| Crystal | Symmetry | Case | Method | Remark | Result |
|---|---|---|---|---|---|
| H-covered 4H-SiC(0001) | - | reaction SiCl2(g) + H* → SiHCl2* (insertion in a surface bond) at a surface Si atom, 0.98 nm² cell | rev-vdW-DF2//r2SCAN+rVV10 | not checked against measurements | adsorption energy before reaction (negative if bound) -0.31 eV; reaction energy (from the separated reactants to the product) -1.07 eV |
| [CH3][N]1[SiH]2[N]([CH3])[C]12[CH3] adsorbed on Co(0001) | - | - | rev-vdW-DF2 | some starts fell apart, so it may be short-lived | zero-point energy change on adsorption 0.01 eV; net Bader charge on the adsorbate 0.43 e; work function change on adsorption (one adsorbate per 0.85 nm²) -2.34 eV; highest harmonic wavenumber of the adsorbate 3049 cm-1 |
| F-for-O substitution in amorphous Ga-Zn oxide with 1 Ga to every 1 Zn | - | O site, originally CN = 3 with r(O–Ga) = 1.80, 1.83 Å and r(O–Zn) = 1.95 Å, E_C − E_F = 0, w.r.t. ½F2 and ½O2 | HISS | a learned potential made the glass; not checked against measurements; one site in one model | formation energy (charge +1) 0.18 eV; formation energy (charge -1) 0.47 eV |
| monoclinic Ga2O3 | - | interstitial H atom complexed with a substitutional S impurity at the O site, charge +1, on the O site with 3 Ga at 1.84 to 1.94 Å, atom: Ga with 3 O at 1.81 to 1.86 Å and 1 S at 2.19 Å, 2.2 Å from the defect | PBEsol ΔSCF on r2SCAN geometries | such values missed their lab check, which had only other elements | core-level Ga 2p binding-energy shift (relative to the same site in the perfect crystal) 0.41 eV; core-level Ga 2p binding-energy shift (relative to the mean over Ga's sites in the perfect crystal) 0.48 eV |
| HfO2:Zr (antipolar Pbca, 75% of cation sites, adjacent cation planes ⊥ polar-phase b filled sequentially) | - | unstrained Zr24Hf8O64 supercell | r2SCAN+rVV10 | - | effective coordination number of Zr 6.8; mean bond length of Zr 2.149 Å; effective coordination number of Hf 6.9; mean bond length of Hf 2.137 Å; effective coordination number of O 3.5; mean bond length of O 2.144 Å |
| bare W(110) slab | - | reaction HfCl4 → HfCl3* + Cl* at a full inhibitor layer of 1,3-dimethylimidazol-2-ylidene (bound by IMe → C5H7N2* + ½ H2; 3.4 per nm²), less one molecule per cell,, supercell area 1.48 nm², p_gas = 10 Pa | transition-state theory on r2SCAN+rVV10 | not checked against measurements; with estimated vibrations | log10 of the reverse rate constant in s⁻¹ (250 °C) 11.0; log10 of the reaction probability per collision (250 °C) 0.0 |
| gaseous Fe(CO)4(OH2)⁺ | - | doublet, cation of: aquatetracarbonyliron | ωB97X-D3(BJ) | - | largest C-Fe-O angle 156 degrees |
| ion-pair dissociation of gaseous SbO into Sb⁺ and O⁻ by electron impact | - | - | PBE0-D3(BJ)//ωB97X-D3(BJ) | not checked against measurements; an atom's spin-orbit lowering may be too small | thermochemical threshold energy at 0 K 11.38 eV |
| GeSi3 | P-4m2, No. 115 | substitutional Cu impurity at the Si site, ordered alloy, Wyckoff 2g, site coordination 2 Si + 2 Ge, d_avg = 2.38 Å, optimal growth for incorporation on this site, Δμ(Cu) = -0.1 eV and Δμ(Si) = 0 eV vs. the pure elements | r2SCAN with HSE06 band edges | not checked against measurements | formation energy with Fermi level at valence band top (charge 0) 2.54 eV; formation energy with Fermi level at valence band top (charge -1) 2.86 eV; formation energy with Fermi level at valence band top (charge -2) 3.74 eV; formation energy with Fermi level in mid gap 2.40 eV |
| gaseous Co(CO)3 | - | name: tricarbonylcobalt | ωB97M-V without VV10//ωB97X-D3(BJ) | - | dipole moment 0.01 D |
| hydroxyl-covered wurtzite-type ZnO(0001) bearing 5.6 bridge-bonded OH groups per square nanometer | - | surface Zn atom (bonded to 4 O; 1.2 Å below the adsorbate-free surface's top heavy atom; one of 3 alike) beside the adsorbed product of the step O-H* + InMe3 → O-InMe2* + CH4, at a coverage of 0.92/nm² | HSE06 ΔSCF on r2SCAN+rVV10 geometries | its lab check passed, but had no case like this; the slab has an unscreened polarization field; the slab's own field lowers the top's lines by roughly 0.2 eV against the substrate's; its calibration, in a metal, may not carry over; the product may have lower forms | core-level Zn 2p3/2 binding energy (from the vacuum level of the adsorbate-free surface, calibrated to one measured line) 1024.75 eV |
| H-terminated Si(100)-(2×1), one H per surface dimer atom | - | reaction TiI4 → TiI3* + I* (opening one of the surface's Si-Si bonds), supercell area 1.18 nm², p_gas = 10 Pa | transition-state theory on HSE06-D3(BJ)//r2SCAN+rVV10 | r2SCAN+rVV10 missed its lab check on sticking probabilities; the product can fall back, so it assumes a further step that takes 1 s; with estimated vibrations | log10 of the net rate per site in s⁻¹, ignoring competing reactions (150 °C) -14.6; log10 of the net rate per site in s⁻¹, ignoring competing reactions (250 °C) -14.6; log10 of the net rate per site in s⁻¹, ignoring competing reactions (350 °C) -14.6; log10 of the net rate per site in s⁻¹, ignoring competing reactions (450 °C) -14.5 |
| an isolated pair of neutral Ni and Ga atoms | - | lowest electronic state found, relative to the separate atoms | scalar-relativistic r2SCAN | not checked against measurements | interaction energy (0.25 Å apart) 9032.6 eV; interaction energy (0.3 Å apart) 5880.2 eV; interaction energy (0.35 Å apart) 4009.2 eV; interaction energy (0.4 Å apart) 2692.2 eV; interaction energy (0.45 Å apart) 1858.5 eV; interaction energy (0.5 Å apart) 1324.3 eV |
| In-Ga-Zn oxide (amorphous, 3:2:1 metal atomic ratio) | - | O atom (bonded to 2 In, 1 Ga and 1 Zn at 1.97 to 2.20 Å), pristine structure from quench run 2 | HSE06 on r2SCAN geometries | such values missed their lab check; a learned potential made the glass; the sign means little, as η is near 1 | quadrupole coupling C_Q of ¹⁷O 1.82 MHz |
| GaN (wurtzite), In content 16.7% of cation sites | - | (0001)-oriented film at -2% biaxial strain, single Ga40In8N48 special quasirandom structure | r2SCAN+rVV10 | - | mean Bader charge of Ga 1.67 e; mean Bader charge of In 1.57 e; mean Bader charge of N -1.65 e |
| MoOF4 | P21/c | - | RPBE//rev-vdW-DF2 | not checked against measurements; has imaginary modes | formation energy (from solid Mo and O₂ gas and F₂ gas) -2.38 eV/atom |
| HfO2(-111) (monoclinic, hydroxylated, 2.3 terminal OH nm⁻² + 2.3 bridging OH nm⁻²) | - | surface Hf atom (bonded to 6 O, and to S of the adsorbate; 2.0 Å below the adsorbate-free surface's top heavy atom; one of 2 alike) beside the adsorbed product of the step OH* + EtSH → SEt* + H2O, at a coverage of 0.76/nm² | r2SCAN on r2SCAN+rVV10 geometries | the product may have lower forms | Bader charge of Hf (ground state) 2.58 e; Bader charge of Hf (with the core hole, counting its charge) 2.65 e; range of the initial-state Hf 4f7/2 shifts over the like atoms (highest less lowest) 0.06 eV |
| bare Cu(111) | - | reaction Hf(NMe2)4 → Hf(NMe2)3* + NMe2* (Hf(NMe2)4 = tetrakis(dimethylamido)hafnium) at a full inhibitor layer of methanesulfonic acid (bound by MeSO3H → CH3SO3* + ½ H2; 5.4 per nm²), 1.48 nm² cell | r2SCAN+rVV10 | the inhibitors move aside, over an unknown barrier; the reference layer relaxed to a lower form | Bader charge of the reacting Cu atom at the transition state 0.03 e; Bader charge of the reacting Hf atom at the transition state 2.57 e; Bader charge of the reacting N atom at the transition state -0.84 e |
| two-atom system of uncharged Co and Y in free space | - | lowest electronic state located, positive if the negative end points away from Y | scalar-relativistic r2SCAN | - | dipole moment (2 Å apart) 3.09 D |
| bond scission of adsorbed SiH3OH that gives SiH3* and OH* on the Si-terminated (110) surface of Mo3Si | - | - | r2SCAN+rVV10//rev-vdW-DF2 | not checked against measurements | reaction energy (each species adsorbed separately) 0.25 eV |
| low-density amorphous InGaZnO4 (5.24 g/cm³) | - | O atom (bonded to 2 Ga and 1 Zn; 2.86 Å from the defect) at an O vacancy holding two H (charge 0; as two H on metals; the missing O was bonded to 2 In and 1 Ga; nearest metals Ga at 1.8 Å, In at 2.3 Å, In at 2.4 Å, Ga at 3.2 Å and Ga at 3.4 Å) | r2SCAN | such values missed their lab check; a learned potential made the glass | quadrupole coupling C_Q of ¹⁷O 5.32 MHz; field-gradient asymmetry η 0.61 |
| GaP | P63mc, No. 186 | I3 (T2) stacking fault on (0001), image separation of 51 Å | r2SCAN | not checked against measurements | calculated band gap without the fault 1.741 eV |
| Al(111) (clean surface) | - | Hf atom (bonded to 4 N, and to 2 Al of the surface) of intact adsorbed Hf(NMe2)4, at a coverage of 0.91/nm² | r2SCAN+rVV10 | - | shortest bond length Hf-N 2.03 Å; longest bond length Hf-N 2.35 Å; bond length Hf-Al (to the surface) 3.12 Å; height above the adsorbate-free surface's top heavy atom 2.9 Å |
| Ir(111)-(2×2)-O (θ = 1/4, fcc sites) | - | I atom (bonded to Hf) of intact adsorbed HfI4, at a coverage of 0.98/nm² | RPBE ΔSCF on r2SCAN+rVV10 geometries | its lab check passed, but had no case like this; partly dissociated, with a bond stretched by over 18%; at best metastable, as a reacted form is lower; a bond of the surface opens | core-level I 3d5/2 binding energy (from the Fermi level, calibrated to one measured line) 618.81 eV |